r2SCAN+rVV10 shifted to the HSE06 gap predicts that Rb2TiCl4F2 in C2/m has a refractive index at 589 nm (at 9° from a) of 1.67, a refractive index at 589 nm (along b) of 1.84 and a refractive index at 589 nm (nearly perpendicular to the ab plane) of 1.85. r2SCAN+rVV10 predicts that Cs2BaCdBi2 in Pmc21 has an energy above hull of 0.0 meV/atom, a cohesive energy of 2.41 eV/atom, a density of 6.33 g/cm³ and a formation energy with spin-orbit coupling of -0.705 eV/atom. r2SCAN+rVV10 predicts that Sr2YTe3 in C2/m has an electrons per atom (filled shells, Y 4d) of 2.1, an electrons per atom (filled shells, Te 5s) of 1.8, a band centre from the Fermi level (filled shells, Te 5s) of -12.42 eV, an electrons per atom (filled shells, Te 5p) of 5.1 and a band centre from the Fermi level (filled shells, Te 5p) of -4.03 eV. r²SCAN predicts that Ba2Au5Ge in Imm2 has a mean Bader basin volume (Ba) of 27.5 Å³, a mean Bader basin volume (Au) of 29.4 Å³ and a mean Bader basin volume (Ge) of 17.7 Å³. r²SCAN gives La2RuPt3Ga4 in P-4m2 (remark: metallic, and in good metals electrons carry most of the heat) a bulk over shear modulus of 3.50, a longitudinal sound speed of 4.10 km/s, a transverse sound speed of 1.87 km/s, a mean sound speed of 2.10 km/s, a Debye temperature of 234 K and a minimum lattice thermal conductivity of 0.61 W/(m K). r²SCAN gives CrNi14Ge in P4/mmm a mean Bader basin volume (Cr) of 9.7 Å³, a mean Bader basin volume (Ni) of 10.8 Å³ and a mean Bader basin volume (Ge) of 12.4 Å³. r²SCAN gives Sr2MgAu3Ga4 in P-4m2 a plasma frequency of 5.25 eV, a rms Fermi velocity of 7.05 ×10⁵ m/s, a resistivity times mean free path of 12.9 ×10⁻¹⁶ Ω m², a lowest plasma frequency of 4.30 eV, a highest plasma frequency of 5.67 eV and a resistivity times mean free path along best axis of 10.7 ×10⁻¹⁶ Ω m². r²SCAN gives PdAuZnAl in F-43m a colour CIELAB (L*) of 80, a colour CIELAB (a*) of 36, a colour CIELAB (b*) of 19 and a colour CIELAB (C*) of 41. r²SCAN gives Cu2PdAsSe4 in I-4 a mean Bader basin volume (Cu) of 14.9 Å³, a mean Bader basin volume (Pd) of 21.6 Å³, a mean Bader basin volume (As) of 20.6 Å³ and a mean Bader basin volume (Se) of 26.2 Å³. r²SCAN gives strontium pyrotantalate in Fd-3m a bulk modulus of 168 GPa. r²SCAN gives HfTa2Fe9 in R-3m an elastic constant (C11) of 337 GPa, an elastic constant (C12) of 117 GPa, an elastic constant (C13) of 101 GPa, an elastic constant (C33) of 331 GPa, an elastic constant (C44) of 89.6 GPa and an elastic constant (C14) of 10.8 GPa. r²SCAN predicts that LaMnSbO in P4/nmm has a bulk modulus of 65 GPa.